DFT results

formula; symmetry; case; functional; remark; result
In2GeS; I-42d; electrons; r2SCAN with spin–orbit coupling; The undoped crystal's own electrons and holes change the coefficient by 10 μV/K or more up to 10¹⁸ per cm³ at 600 K and up to 10¹⁸ at 900 K, and the second set's often at heavier doping and lower temperature too. Those values hang on the gap, and on giving electrons and holes the same relaxation time. r2SCAN usually makes a gap too narrow. HSE06 gives these bands a gap of 0.70 eV; "absolute Seebeck coefficient S(T = 300 K) at doping level N = 1e+18 cm⁻³ -123 μV/K; absolute Seebeck coefficient S(T = 300 K) at doping level N = 1e+19 cm⁻³ -41 μV/K"
silicon ditelluride; P2₁/c; conduction electrons; HSE06 with spin–orbit coupling; -; "absolute Seebeck coefficient S(T = 300 K) at doping level N = 1e+18 cm⁻³ -457 μV/K; absolute Seebeck coefficient S(T = 300 K) at doping level N = 1e+19 cm⁻³ -263 μV/K; absolute Seebeck coefficient S(T = 300 K) at doping level N = 1e+20 cm⁻³ -98 μV/K; absolute Seebeck coefficient S(T = 300 K) at doping level N = 1e+21 cm⁻³ -29 μV/K"
Ba₃SnTeS₄; Cmcm; p-type conduction; r2SCAN with spin–orbit coupling; -; "absolute Seebeck coefficient S(T = 300 K) at doping level N = 1e+18 cm⁻³ 611 μV/K; absolute Seebeck coefficient S(T = 300 K) at doping level N = 1e+19 cm⁻³ 416 μV/K; absolute Seebeck coefficient S(T = 300 K) at doping level N = 1e+20 cm⁻³ 240 μV/K; absolute Seebeck coefficient S(T = 300 K) at doping level N = 1e+21 cm⁻³ 92 μV/K"
CaBiO₃; R3; p-type conduction; r2SCAN with spin–orbit coupling; The undoped crystal's own electrons and holes change the coefficient by 10 μV/K or more up to 10¹⁹ per cm³ at 900 K, and the second set's often at heavier doping and lower temperature too. Those values hang on the gap, and on giving electrons and holes the same relaxation time. r2SCAN usually makes a gap too narrow. HSE06 gives these bands a gap of 1.66 eV; "absolute Seebeck coefficient S(T = 300 K) at doping level N = 1e+18 cm⁻³ 718 μV/K; absolute Seebeck coefficient S(T = 300 K) at doping level N = 1e+19 cm⁻³ 520 μV/K; absolute Seebeck coefficient S(T = 300 K) at doping level N = 1e+20 cm⁻³ 322 μV/K; absolute Seebeck coefficient S(T = 300 K) at doping level N = 1e+21 cm⁻³ 125 μV/K"